intermetallic Sc$_2$AlTl (Fm$\bar{3}$m)
functional: DFT-LDA
C44: 65.19 GPa
Voigt-Reuss-Hill Poisson ratio ν$_{VRH}$: 0.383

L21 ZrCu$_2$In, P = 2 GPa
functional: DFT (PBEsol)
C44: 83.28 GPa
Voigt-Reuss-Hill Poisson ratio ν$_{VRH}$: 0.319
polycrystalline longitudinal sound velocity: 5.012 km s⁻¹
speed of sound (shear waves, polycrystal): 2.587 km s⁻¹
θ$_D$ from the mean sound velocity: 344.0 K